TiN(111) with a complete O monolayer at the would-be N positions and 1/3 ML of H bound to O, surface O atom (bonded to 3 Ti; accepting an H bond from N; 0.1 Å below the adsorbate-free surface's top heavy atom) beside reacted N2H4 (turned into H5N2 (with H from the slab, with no bond to the surface)), coverage 1.08 per nm² / r²SCAN ΔSCF on r²SCAN+rVV10 geometries (remark: its lab check passed, but had no case like this; an idealized termination; other products may be lower) / core-level O 1s binding energy (from the Fermi level, calibrated to one measured line): 530.36 eV
aqueous cleavage of the Si-Si bond of Si(BH3⁻)(SiH3)(OH)-SiH3 (a cluster model of silicon with boron) by HF, 3 further explicit waters, etchant at 1 mol/L, direct path with no adduct / ωB97M-V/SMD//B3LYP-D4 (remark: this method missed its lab check) / Gibbs energy of the reactant complex relative to the separated reactants (25 °C): 18.2 kJ/mol / Gibbs energy of the first transition state relative to the separated reactants (Si-F forms, Si-Si breaks and 2 H transfers, 25 °C): 97.2 kJ/mol / Gibbs energy of the intermediate relative to the separated reactants (with the bond broken and a new group on the center, 25 °C): 64.3 kJ/mol / Gibbs energy of the product complex relative to the separated reactants (25 °C): -97.4 kJ/mol
bare Mo(110), C atom (bonded to 2 H, N and C) of intact adsorbed BuNH2, coverage 0.89 per nm² / r²SCAN on r²SCAN+rVV10 geometries / Bader charge of C (ground state): 0.32 e / Bader charge of C (with the core hole, counting its charge): -0.77 e / adsorbate's gain of Bader electrons with the core hole (which overstates the charge transfer): 0.43
hydroxylated monoclinic HfO2(-111), with 2.3 terminal OH and 2.3 bridging OH per nm², C atom (in C9H17HfN2O3; bonded to H, 2 C and Hf; C-C 1.42 to 1.52 Å, C-Hf 2.43 Å; one of 2 alike) of the adsorbed product of the step O-Hf(C5H5)(NMe2)2* + O3 → O-Hf(NMe2)2(C5H5O3)* (earlier: HfCp(NMe2)3 binds at O-H and loses NMe2 as HNMe2), coverage 0.76 per nm² / r²SCAN on r²SCAN+rVV10 geometries (remark: the product may have lower forms) / Bader charge of C (ground state): -0.24 e / Bader charge of C (with the core hole, counting its charge): -1.22 e / adsorbate's gain of Bader electrons with the core hole (which overstates the charge transfer): 0.19 / range of the initial-state C 1s shifts over the like atoms (highest less lowest): 0.31 eV
the reaction Al(Me-amd)(C2H5)* → Al(C2H5)* + Me-amd* on Al/Sc-terminated Al3Sc(111), Me-amd: N,N'-dimethylacetamidinate / harmonic transition-state theory on rev-vdW-DF2 (remark: this method missed its lab check on barriers; DFT didn't follow the whole path) / log10 of the forward rate constant in s⁻¹ (200 °C): 8.5 / log10 of the forward rate constant in s⁻¹ (300 °C): 9.1 / log10 of the forward rate constant in s⁻¹ (400 °C): 9.6 / log10 of the backward rate constant in s⁻¹ (300 °C, per site at unit coverages): 10.0
hydroxylated (101) face of α-cristobalite (SiO2) bearing 4.9 Q³ silanols per nm², etch step (*O)2GeF2 + HCl(g) → (*O)GeClF2 + *OH (HCl breaking the Ge-O back bond; once the site has reacted with 1 HF; Ge in place of the reacting Si atom), 1.63 nm² cell / HSE06-D3(BJ)//r²SCAN+rVV10 with a CCSD(T) cluster correction (remark: r2SCAN+rVV10 missed its lab check on barriers) / activation barrier (from the adsorbed state): 1.28 eV / transition-state energy (relative to the separated reactants): 0.92 eV / reverse barrier: 1.26 eV
monoclinic Ga2O3, As on the O site (As_O), on the O site with 3 Ga neighbours at a mean 1.91 Å, net spin 1 μB at charge +2 and 0 μB at charge +1, in a metastable form at charge +1 / DD-r²SCAN + one-dimensional multiphonon theory with HSE06 coupling (remark: one charge is never the lowest (negative U); other routes probably dominate; depends on where the coupling is taken; such values missed their lab check badly, and real capture can be far faster) / direct multiphonon capture cross-section at 300 K (electron capture at charge +2): 1.2e-19 cm²
hexafluorobutadiene adsorbed on bare α-Al2O3(0001), coverage 0.73 per nm², intact / r²SCAN+rVV10 / net Bader charge on the adsorbate: -0.35 e / vacuum level shift on adsorption: 0.87 eV